Simulation summary

SrMg6Ag4 in P-6m2 | r2SCAN | 450 nm reflectance 70 % | 550 nm reflectance 80 % | 633 nm reflectance 84 % | 650 nm reflectance 85 %
RuCr3 in P4/mmm | r2SCAN | 450 nm reflectance 61 % | 550 nm reflectance 59 % | 633 nm reflectance 58 % | 650 nm reflectance 58 %
Fe5Mn3 in Cmmm | r2SCAN | 450 nm reflectance 53 % | 550 nm reflectance 60 % | 633 nm reflectance 59 % | 650 nm reflectance 59 %
Rh2NiSe4 in C2/m | r2SCAN | 450 nm reflectance 46 % | 550 nm reflectance 49 % | 633 nm reflectance 51 % | 650 nm reflectance 51 %
Pt2Rh7 in P-31m | r2SCAN | 450 nm reflectance 77 % | 550 nm reflectance 82 % | 633 nm reflectance 82 % | 650 nm reflectance 82 %
Al9NiBa in P6_3/mmc | r2SCAN | 450 nm reflectance 71 % | 550 nm reflectance 69 % | 633 nm reflectance 66 % | 650 nm reflectance 67 %
AuMoTa2 in P4/mmm | r2SCAN | 450 nm reflectance 51 % | 550 nm reflectance 53 % | 633 nm reflectance 50 % | 650 nm reflectance 50 %
Co4Fe in R-3m | r2SCAN | 450 nm reflectance 54 % | 550 nm reflectance 50 % | 633 nm reflectance 50 % | 650 nm reflectance 51 %
CaY2Mg3 in P4/mmm | r2SCAN | 450 nm reflectance 54 % | 550 nm reflectance 53 % | 633 nm reflectance 54 % | 650 nm reflectance 54 %
Cu2RuGa in P4/mmm | r2SCAN | 450 nm reflectance 46 % | 550 nm reflectance 53 % | 633 nm reflectance 57 % | 650 nm reflectance 57 %
Cu3Rh4 in I4/mmm | r2SCAN | 450 nm reflectance 69 % | 550 nm reflectance 73 % | 633 nm reflectance 74 % | 650 nm reflectance 74 %
Sc5Ni4Ag in P4/mmm | r2SCAN | 450 nm reflectance 35 % | 550 nm reflectance 32 % | 633 nm reflectance 39 % | 650 nm reflectance 41 %